First-principles data

We ran AK13 on HfSn3S6Se2 in C2/m (remark: doubtful) and found that its hole effective mass (harmonic mean over directions) is 1.114 m_0. We ran AK13 on Ca2TeI2 in R-3m and found that its hole effective mass (harmonic mean over directions) is 0.855 m_0.